Calculated properties

amorphous In-Zn oxide (In:Zn = 1:1), O atom (neighbours Zn at 1.86 Å (which has 4 O), Zn at 2.00 Å (4 O), Zn at 2.02 Å (5 O), In at 2.09 Å (5 O)), defect-free, quenched sample 6, 1 eV broadening, energy scale calibrated to ZnO's measured peak | LAK with a full core hole on r²SCAN geometries (remark: not checked against measurements; a learned potential made the glass) | O K-edge XANES peak height (absolute cross section, peak 1 of 2) 1.08 Mb | cross section at the 2nd of 2 maxima in the O K-edge NEXAFS 0.85 Mb
amorphous In-Ga-Zn oxide (In:Ga:Zn = 1:3:2), O atom (neighbours Ga at 1.87 Å (which has 4 O), Zn at 2.13 Å (5 O), Ga at 2.19 Å (5 O), In at 2.26 Å (6 O); 2.6 Å from the defect) at an O vacancy (charge +2; the missing O was bonded to 1 In and 2 Ga; nearest metals In at 2.2 Å, Ga at 2.4 Å, Ga at 2.8 Å, Ga at 2.9 Å and Zn at 3.0 Å), 1 eV broadening, energy scale calibrated to ZnO's measured peak | r²SCAN with a full core hole (remark: not checked against measurements; a learned potential made the glass) | O K-edge XANES peak height (absolute cross section, peak 1 of 5) 1.26 Mb | cross section at the 2nd of 5 maxima in the O K-edge NEXAFS 0.56 Mb | maximum cross-section of the 3rd of 5 peaks in the O K-edge absorption spectrum 0.77 Mb | O K-edge NEXAFS peak height (absolute cross section, 4th of 5 peaks) 0.66 Mb | O K-edge NEXAFS peak height (absolute cross section, 5th of 5 peaks) 0.39 Mb
amorphous InGaZnO4 with a low mass density of 5.24 g cm⁻³, O atom (neighbours Ga at 1.85 Å (which has 4 O), Zn at 2.10 Å (4 O), In at 2.22 Å (5 O), In at 2.25 Å (5 O)), defect-free, quenched sample 7, 1 eV broadening, energy scale calibrated to ZnO's measured peak | LAK with a full core hole on r²SCAN geometries (remark: not checked against measurements; a learned potential made the glass) | O K-edge XANES peak height (absolute cross section, peak 1 of 4) 1.48 Mb | cross section at the 2nd of 4 maxima in the O K-edge NEXAFS 0.64 Mb | maximum cross-section of the 3rd of 4 peaks in the O K-edge absorption spectrum 0.63 Mb | O K-edge NEXAFS peak height (absolute cross section, 4th of 4 peaks) 0.59 Mb
amorphous Ga-Zn-O with Ga:Zn = 1:5, O atom (neighbours Ga at 1.85 Å (which has 4 O), Zn at 1.91 Å (4 O), Zn at 1.93 Å (4 O)), defect-free, quenched sample 2, 1 eV broadening, energy scale calibrated to ZnO's measured peak | LAK with a full core hole on r²SCAN geometries (remark: not checked against measurements; a learned potential made the glass) | O K-edge XANES peak height (absolute cross section, peak 1 of 4) 1.05 Mb | cross section at the 2nd of 4 maxima in the O K-edge NEXAFS 0.85 Mb | maximum cross-section of the 3rd of 4 peaks in the O K-edge absorption spectrum 0.98 Mb | O K-edge NEXAFS peak height (absolute cross section, 4th of 4 peaks) 0.51 Mb
amorphous Ga-Zn-O with Ga:Zn = 5:1, O atom (neighbours Ga at 1.83 Å (which has 4 O), Ga at 1.93 Å (4 O), Ga at 2.13 Å (5 O), Zn at 2.24 Å (4 O)), defect-free, quenched sample 1, 1 eV broadening, energy scale calibrated to ZnO's measured peak | LAK with a full core hole on r²SCAN geometries (remark: not checked against measurements; a learned potential made the glass) | O K-edge XANES peak height (absolute cross section, peak 1 of 3) 1.48 Mb | cross section at the 2nd of 3 maxima in the O K-edge NEXAFS 0.63 Mb | maximum cross-section of the 3rd of 3 peaks in the O K-edge absorption spectrum 0.49 Mb
a-InGaZnO (In:Ga:Zn = 1:1:2), O atom (neighbours Ga at 1.82 Å (which has 4 O), Ga at 1.86 Å (4 O), Zn at 1.98 Å (4 O)), defect-free, quenched sample 8, 1 eV broadening, energy scale calibrated to ZnO's measured peak | LAK with a full core hole on r²SCAN geometries (remark: not checked against measurements; a learned potential made the glass) | O K-edge XAS cross section at the maximum of the sole peak 1.23 Mb
amorphous Ga-Zn-O with Ga:Zn = 2:1, O atom (neighbours Ga at 1.85 Å (which has 4 O), Ga at 1.86 Å (4 O), Ga at 1.98 Å (4 O)), defect-free, quenched sample 7, 1 eV broadening, energy scale calibrated to ZnO's measured peak | LAK with a full core hole on r²SCAN geometries (remark: not checked against measurements; a learned potential made the glass) | O K-edge XANES peak height (absolute cross section, peak 1 of 3) 1.19 Mb | cross section at the 2nd of 3 maxima in the O K-edge NEXAFS 0.93 Mb | maximum cross-section of the 3rd of 3 peaks in the O K-edge absorption spectrum 0.32 Mb
a-InGaZnO (In:Ga:Zn = 2:1:3), O atom (neighbours Zn at 2.03 Å (which has 4 O), In at 2.10 Å (5 O), Zn at 2.17 Å (5 O), In at 2.17 Å (6 O); 3.36 Å from the defect) at an O vacancy (charge 0; the missing O was bonded to 2 In and 2 Zn; nearest metals Zn at 1.4 Å, In at 1.8 Å, Zn at 1.9 Å, In at 2.5 Å and In at 3.5 Å), 1 eV broadening, energy scale calibrated to ZnO's measured peak | r²SCAN with half a core hole (remark: not checked against measurements; a learned potential made the glass) | O K-edge XANES peak height (absolute cross section, peak 1 of 3) 0.91 Mb | cross section at the 2nd of 3 maxima in the O K-edge NEXAFS 0.84 Mb | maximum cross-section of the 3rd of 3 peaks in the O K-edge absorption spectrum 0.90 Mb